{"compound": "single Cs atom adsorbed on a suspended h-BN monolayer", "method": "HSE06", "remark": "the electrons may not be bound; the conduction band edge is a weakly bound state; such values missed their lab check", "(+1/0) charge transition level below the CBM [eV]": 2.17}
{"compound": "O interstitial in amorphous In-Ga-Zn-O (In:Ga:Zn = 2:1:3)", "system": "at a site where it rests at charge 0 as a peroxide ion, with O bonded to Zn at 1.95 Å, Zn at 2.13 Å, In at 2.24 Å, and O bonded to Zn at 2.02 Å, Ga at 2.16 Å, Zn at 2.47 Å", "method": "DD-PBE0", "remark": "a learned potential made the glass; not checked against measurements, and a related check on crystals missed; a single hole may be bound too weakly; one site in one model; a lower form of another sort isn't counted", "(0/-1) charge transition level below the CBM [eV]": 0.44, "(-1/-2) charge transition level below the CBM [eV]": 1.88, "(-1/-2) charge transition level above the VBM [eV]": 1.12}
{"compound": "2H-molybdenum disulfide", "system": "C_i center", "method": "DD-RSH-CAM", "remark": "a lower state may be missing; this method missed its lab check", "(0/-1) charge transition level below the CBM [eV]": 0.64}
{"compound": "nitrogen-on-oxygen substitutional defect in InGaZnO4 (amorphous)", "system": "O position (host bonds before the defect: Ga 1.92 Å, Zn 2.00 Å, Ga 2.11 Å, In 2.25 Å)", "method": "HSE06 (relaxed in HSE06)", "remark": "a learned potential made the glass; not checked against measurements, and a related check on crystals missed; one site in one model; includes a lasting rearrangement of the glass", "(0/-1) charge transition level below the CBM [eV]": 1.33, "(0/-1) charge transition level above the VBM [eV]": 1.13}
{"compound": "interstitial H in amorphous In-Ga-Sn-Zn oxide (In:Ga:Sn:Zn = 2:1:1:2)", "system": "145-atom sample no. 3", "method": "HISS", "remark": "a learned potential made the glass; not checked against measurements", "+1/-1 charge-state transition level measured downward from the CBM (each charge at its preferred site, non-hydride configurations excluded at -1) [eV]": -0.39, "+1/-1 transition level depth below the conduction band edge, from the global-minimum site of each charge state [eV]": 0.04}
{"compound": "V_O in a-In-La-O (In:La = 5:1)", "system": "O site with 3 In + 1 La neighbours, averaged over 3 sites", "method": "HSE06", "remark": "a learned potential made the glass; not checked against measurements; the RPA puts such levels lower in energy; some of its traps are shallow in r2SCAN, and may ionise in a larger cell; at some sites another trap is over 1 eV lower", "+2/0 transition level below the conduction band, with both charges kept at one site [eV]": -0.53}
{"compound": "H interstitial in amorphous In-Ti-O (In:Ti = 5:1)", "system": "sample #6, 155 atoms", "method": "HSE06", "remark": "a learned potential made the glass; not checked against measurements; the RPA puts such levels lower in energy", "+1/-1 charge-state transition level measured downward from the CBM (each charge at its preferred site, non-hydride configurations excluded at -1) [eV]": -0.99, "+1/-1 transition level depth below the conduction band edge, from the global-minimum site of each charge state [eV]": -0.52}
{"compound": "Cl-doped amorphous Ga-Zn-O (one Cl_O, Ga:Zn = 5:1)", "system": "at an O site with original Ga–O bond lengths of 1.84, 1.92 and 1.96 Å", "method": "HSE06 (relaxed in HSE06)", "remark": "a learned potential made the glass; not checked against measurements; one site in one model; one of its charges may have a lower form", "(+1/-1) charge transition level below the CBM [eV]": -0.41}
{"compound": "Cl-doped amorphous Ga-Zn-O (one Cl_O, Ga:Zn = 2:1)", "system": "mean over 3 substitution sites with 3 Ga nearest neighbours of the replaced O", "method": "HSE06", "remark": "a learned potential made the glass; not checked against measurements; some of its traps are shallow in r2SCAN, and may ionise in a larger cell", "(+1/-1) charge transition level below the CBM [eV]": 0.14}
{"compound": "O vacancy in amorphous In2O3 (in cells of 150 atoms)", "system": "averaged across sites", "method": "DD-PBE0", "remark": "a learned potential made the glass; not checked against measurements; leaves out sites that trap nothing, so probably too deep for the whole film; some of its traps are shallow in r2SCAN, and may ionise in a larger cell", "(+2/0) charge transition level below the CBM [eV]": -0.73, "energy separation E_C − E_T for the +2/0 transition, each charge state having made any downhill hop [eV]": -0.85}
{"compound": "O interstitial in amorphous In-Ga-O (In:Ga = 3:1)", "system": "at a site where it rests at charge 0 as a peroxide ion, with O bonded to In at 2.16 Å, In at 2.25 Å, In at 2.45 Å, and O bonded to Ga at 2.01 Å, In at 2.10 Å", "method": "HSE06 (relaxed in HSE06)", "remark": "a learned potential made the glass; not checked against measurements, and a related check on crystals missed; one site in one model; a lower form of another sort isn't counted", "(-1/-2) charge transition level below the CBM [eV]": 1.49, "(-1/-2) charge transition level above the VBM [eV]": 0.87}
{"compound": "F-doped amorphous In-Zn-O (one F_O, In:Zn = 5:1)", "system": "at an O site with original In–O bond lengths of 2.04, 2.06 and 2.08 Å", "method": "HSE06 (relaxed in HSE06)", "remark": "a learned potential made the glass; not checked against measurements; one site in one model; one of its charges may have a lower form; the ion has left its site, so it's more like an interstitial near a neutral vacancy; it settled at another place or with other bonds", "(+1/-1) charge transition level below the CBM [eV]": -0.92}